{"compound": "BaAl2ZrO6", "space_group": "P4/mmm", "method": "SevenNet-0 (machine-learned potential)", "elastic constant C44 [GPa]": 97.88, "Poisson's ratio (Hill average)": 0.295, "longitudinal speed of sound in a polycrystal [km/s]": 7.519, "transverse speed of sound in a polycrystal [km/s]": 4.056, "elastic Debye temperature [K]": 608.1}
{"compound": "MnNiF4", "space_group": "Cmmm, No. 65", "system": "+2% biaxial strain in (001), no Poisson relaxation", "method": "DFT (PBEsol)", "mean electron effective mass [electron masses]": 2.44}
{"compound": "KLaTi2O6", "space_group": "P4/mmm, No. 123", "method": "PET-OMat-S+D3(BJ) (machine-learned potential)", "volume [Å³ per atom]": 12.0}
{"compound": "YScTa2O8", "space_group": "P2, No. 3", "system": "biaxially strained by -0.8% in the (001) plane", "method": "DFT (PBEsol)", "energy relative to the unstrained cell [meV/atom]": 1.424, "mean in-plane stress, positive in tension [GPa]": -2.053}
{"compound": "bcc In", "method": "DFT (PBEsol)", "density [g/cm³]": 7.364, "mean distance to the nearest neighbour [Å]": 3.228, "lattice constant a [Å]": 3.727, "mean distance from the In site to its 8 nearest neighbours [Å]": 3.228, "lab value": "In (distorted fcc, I4/mmm): density = 7.3 g/cm³"}
{"compound": "ScInAlN3", "space_group": "P3m1, No. 156", "method": "DFT (PBEsol)", "remark": "doubtful", "hole mass (harmonic mean over directions) [m_e]": 0.687}
{"compound": "InGaPSb", "space_group": "I-4m2, No. 119", "method": "DFT (PBEsol)", "remark": "doubtful: it includes the strain energy of another functional's geometry", "formation energy [eV per atom]": -0.12}
{"compound": "hcp Mg", "space_group": "P63/mmc", "system": "-1% biaxial strain in the (0001) plane", "method": "DFT (PBEsol)", "strain normal to the (0001) plane [%]": 0.531}
{"compound": "LaTiAl4", "space_group": "P6/mmm", "method": "r²SCAN+SOC", "density of states within about 0.2 eV of the Fermi level [states/eV per atom]": 0.571}
{"compound": "wurtzite AlSb", "method": "DFT (PBEsol)", "lowest optical phonon at the zone centre (negative if imaginary) [cm⁻¹]": 43.83}
{"compound": "PdFe", "space_group": "P4/mmm, No. 123", "method": "EAM (force field)", "volume [Å³ per atom]": 13.1}
{"compound": "Ga4TeSeS2", "space_group": "P3m1, No. 156", "system": "-1% strain applied along the [1-100] axis", "method": "PBE+D3(BJ)", "energy relative to the unstrained cell [meV/atom]": 0.716, "uniaxial stress, positive in tension [GPa]": -0.854}
{"compound": "CsLiCoF4", "space_group": "P4/mmm, No. 123", "method": "DFT (r2SCAN)", "volume [Å³ per atom]": 16.0}
{"compound": "CdZnSeTe", "space_group": "Pm", "method": "Stillinger-Weber (force field)", "energy relative to the Pmm2 order [meV/atom]": 6.980}
{"compound": "Nb2Ta3C5", "space_group": "R3m", "method": "revPBE", "formation energy [eV per atom]": -0.15}
{"compound": "GaN", "space_group": "P63/mmc, No. 194", "method": "DFT (PBEsol)", "energy relative to the wurtzite structure [meV/atom]": 481.7}
{"compound": "In2Ga3As5", "space_group": "R3m", "system": "+3% biaxial strain in the (0001) plane", "method": "PW91", "energy relative to the unstrained cell [meV/atom]": 16.44, "mean in-plane stress, positive in tension [GPa]": 3.160}
{"compound": "Hf2Zr3MoN6", "space_group": "Cm, No. 8", "system": "biaxially strained by -1.5% in the (100) plane", "method": "DFT (PBE)", "longest distance from Hf to its first shell of neighbours [Å]": 2.327, "strain normal to the (100) plane [%]": 1.257}
{"compound": "TaW2", "space_group": "Fmmm, No. 69", "system": "biaxially strained by +1.5% in the (001) plane", "method": "DFT-LDA", "volume [Å³ per atom]": 16.2}
{"compound": "MoTa2", "space_group": "P-3m1", "method": "DFT (PBEsol)", "density of states within about 0.2 eV of the Fermi level [states/eV per atom]": 0.910, "shear modulus (Hill average) [GPa]": 66.43, "Young's modulus (Hill average) [GPa]": 181.8, "elastic constant C11 [GPa]": 314.0, "elastic constant C12 [GPa]": 194.5, "elastic constant C13 [GPa]": 192.0}
{"compound": "AuCu2SbO4", "space_group": "P2/m, No. 10", "method": "RPBE", "volume [Å³ per atom]": 14.5}
{"compound": "KC", "space_group": "I41/acd, No. 142", "method": "DFT (PBEsol)", "shear modulus (Hill average) [GPa]": 8.62, "Young's modulus (Hill average) [GPa]": 22.72, "elastic constant C11 [GPa]": 32.16, "elastic constant C12 [GPa]": 16.44, "elastic constant C13 [GPa]": 13.08}
{"compound": "Cd3BeSe3Te", "space_group": "P3m1, No. 156", "method": "DFT (PBEsol)", "elastic Debye temperature [K]": 202.0}
{"compound": "MgSO", "space_group": "R3m, No. 160", "system": "biaxially strained by +1.6% in the (0001) plane", "method": "DFT (PBEsol)", "lattice constant a [Å]": 3.613, "lattice constant c [Å]": 11.81, "density [g/cm³]": 2.701, "mean distance to the nearest neighbour [Å]": 1.893, "shortest distance from O to its first shell of neighbours [Å]": 1.718, "longest distance from O to its first shell of neighbours [Å]": 1.718}
{"compound": "P", "system": "2D slab, uniaxial strain of +1.6% parallel to the shortest primitive vector", "method": "DFT (PBEsol)", "lattice constant a [Å]": 3.342, "lattice constant b [Å]": 4.354, "mean distance to the nearest neighbour [Å]": 2.232, "height between the outermost atoms [Å]": 2.127, "shortest distance from P to its first shell of neighbours [Å]": 2.232, "longest distance from P to its first shell of neighbours [Å]": 2.238}
{"compound": "Na3CaLaSe4", "space_group": "P-43m, No. 215", "method": "rSCAN", "remark": "doubtful: it includes the strain energy of another functional's geometry", "formation energy [eV per atom]": -1.54}
{"compound": "In2NAs", "space_group": "P3m1, No. 156", "method": "DFT (PBE)", "density of states within about 0.2 eV of the Fermi level [states/eV per atom]": 0.194}
{"compound": "Sr2TiPbO6", "space_group": "P4/mmm, No. 123", "method": "DFT (PBE)", "remark": "doubtful: the gap is so narrow that the bands may be inverted", "hole mass (harmonic mean over directions) [m_e]": 0.551}
{"compound": "ZnSn3O4", "space_group": "P4mm", "method": "HSE06@PBE", "calculated smallest direct gap [eV]": 2.292}
{"compound": "Pb2NbSnO6", "space_group": "P4/mmm", "method": "MS2", "density of states within about 0.2 eV of the Fermi level [states/eV per atom]": 0.311}
{"compound": "Li2CoSnS4", "space_group": "Fmm2, No. 42", "method": "MACE-MPA-0 (machine-learned potential)", "elastic Debye temperature [K]": 275.8}
{"compound": "TaRuCoIn", "space_group": "P4mm, No. 99", "method": "DFT (PBE)", "remark": "doubtful", "net magnetic moment [μB per atom]": 0.11}